DFT results

We ran MACE-MPA-0 (machine-learned potential) on Zn4SSe2Te (Pmm2) (+2% uniaxial strain along [100]) and found that its energy relative to the unstrained cell is 1.910 meV/atom and its uniaxial stress, positive in tension is 1.240 GPa. When AuBiPI (R3m) is calculated with PET-OMat-S (machine-learned potential) (remark: doubtful: it relaxed to a cell whose proportions differ from the given one's by over 8%), the volume is 32 Å³/atom. When CoMnAs2 (Pmn21) (at 16 GPa) is calculated with LDA, the net magnetic moment is 0.2 μB/atom. When RhCuAl2 (P4/mmm) (-2% biaxial strain in the (001) plane) is calculated with PET-OMAD-S (machine-learned potential), the energy relative to the unstrained cell is 4.182 meV/atom and the mean in-plane stress, positive in tension is -2.624 GPa. When VFeCoNi (Pmmm) is calculated with PBE (remark: doubtful), the density is 8.272 g/cm³, the mean distance to the nearest neighbour is 2.509 Å, the lattice constant a is 3.522 Å, the lattice constant b is 3.575 Å, the lattice constant c is 3.578 Å and the mean distance from the V site to its 12 nearest neighbours is 2.516 Å. When ScCu2InO4 (P2/m) is calculated with B3LYP, the computed smallest direct gap is 3.123 eV. When Ge3Si (P-4m2) is calculated with GFN1-xTB (tight binding), the lowest optical phonon at the zone centre (negative if imaginary) is 60.47 cm⁻¹. When AlPd6Au (P4/mmm) is calculated with EAM (force field), the lowest optical phonon at the zone centre (negative if imaginary) is 85.37 cm⁻¹. We ran PBEsol on CuAu-ordered InGaSb2 and found that its volume is 31 Å³/atom. When Sn2GeSiO8 (I-4) is calculated with PBEsol, the computed smallest direct gap is 1.633 eV. When Pb3ZrTi2O9 (P4mm) is calculated with PBE, the elastic constant C13 is 51.26 GPa, the elastic constant C33 is 37.61 GPa, the elastic constant C44 is 27.25 GPa, the Poisson's ratio (Hill average) is 0.272, the longitudinal speed of sound in a polycrystal is 3.713 km/s and the transverse speed of sound in a polycrystal is 2.077 km/s. When rutile FeF2 is calculated with PBE+U, the computed smallest direct gap is 3.279 eV. When TiGeSi (Fdd2) (+1.6% biaxial strain in the (001) plane, other dimensions held) is calculated with r2SCAN, the density of states within about 0.2 eV of the Fermi level is 0.349 states/eV per atom. When a nanosheet of In2SeS is calculated with BLYP (remark: doubtful), the electron affinity is 4.9 eV. When Hf3N2O3 (Cmcm) is calculated with r2SCAN, the longest distance from O to its first shell of neighbours is 2.298 Å. We ran PBE+D3(BJ) on Sn3TiS2Se6 (P-3m1) and found that its density is 5.500 g/cm³, its mean distance to the nearest neighbour is 2.647 Å, its lattice constant a is 3.720 Å, its lattice constant c is 23.72 Å and its mean distance from the Ti site to its 6 nearest neighbours is 2.595 Å. We ran r2SCAN+D3(BJ) on InGa3S4 (P3m1) (+2% biaxial strain in the (0001) plane) and found that its computed band gap is 1.4 eV. When ScAlN2 (Cm) is calculated with PBEsol, the mean electron effective mass is 0.96 m_e. We ran HSE06 on ZnCd3S4 (Pm) (P1 order with 42% unlike pairs) (remark: doubtful: it includes the strain energy of another functional's geometry) and found that its energy relative to the Cm order is -3.371 meV/atom. We ran PET-OMAD-S (machine-learned potential) on HfNbSi4 (F222) and found that its bulk modulus is 148 GPa. We ran GFN1-xTB (tight binding) on 1T-NbSe2 (-1% biaxial strain in the (0001) plane) and found that its lowest optical phonon at the zone centre (negative if imaginary) is 107.3 cm⁻¹. When cubic perovskite BaTiO3 (-0.8% uniaxial strain along [110]) is calculated with rigid-ion Morse (force field), the energy relative to the unstrained cell is 0.606 meV/atom and the uniaxial stress, positive in tension is -1.902 GPa. We ran PBE on cubic perovskite PbMoO3 (Pm-3m) (at 6 GPa) and found that its density of states within about 0.2 eV of the Fermi level is 0.409 states/eV per atom. When Mg2Zn3S4Se (R3m) (on the lattice of Cd2Zn3S4Se) is calculated with PBEsol, the lowest optical phonon at the zone centre (negative if imaginary) is 38.97 cm⁻¹, the mean electronic relative permittivity is 5.508 and the long-wavelength refractive index (mean over directions) is 2.347.